DFT results

Crystal & Space group & Case & Method & Remark & Result \\
\hline
PbBiO2F & P2_1/m & - & rVV10 & doubtful & mh* (harmonic average over directions) 1.906 m0 \\
Si2S3Se & Cm & As substituting for S (site 2 of 3), 1 in 24 & GW (G0W0@r2SCAN) & - & calculated largest gap near EF 2.292 eV; calculated gap between the highest occupied and lowest unoccupied levels 2.292 eV \\